Computed values

Calculations on tetragonal (P42/nmc) Hf0.5Zr0.5O2 with La on 6.25% of the cation sites and Ta on 6.25% of the cation sites (clamped to the polar phase's (001) plane at +2% biaxial strain, in its own lowest orientation, one quasi-random Hf14Zr14La2Ta2O64 cell) with r2SCAN+rVV10 (remark: the tetragonal cell is distorted, and is tetragonal only on average) yield a Z*(La), mean of 4.29 e, a Z*(Hf), mean of 5.14 e, a Z*(Zr), mean of 5.19 e, a Z*(Ta), mean of 6.07 e and a Z*(O), mean of -2.58 e.